Calculated properties

Within PBE+D3(BJ), a Li-for-Cd substitution (site 5 of 5) in Zn2Cd5SSe6 (#160) (x_Li = 20%) (remark: doubtful: the moment doesn't fit the electron count, so bands are partly filled on this k-mesh) is found to have a net spin moment of the cell of 0.511 μB and a largest spin moment on one atom of 0.179 μB.
Within revPBE, a Cu-for-Zn substitution in ordered Mg0.5Zn0.5O (#166) (1 out of 7) is found to have a net spin moment of the cell of 1 μB and a largest spin moment on one atom of 0.591 μB.
A Sb-for-Ge substitution in ordered Ge0.5Si2.5N4 (#166) (1 out of 4) was studied in PBE (remark: doubtful), where its net spin moment of the cell equals 0.314 μB and its largest spin moment on one atom equals 0.037 μB.
Within PW91, a Bi-for-Te substitution in Cd3Se2Te (#156) (1 out of 4) (remark: doubtful: the moment doesn't fit the electron count, so bands are partly filled on this k-mesh) is found to have a net spin moment of the cell of 0.667 μB and a largest spin moment on one atom of 0.357 μB.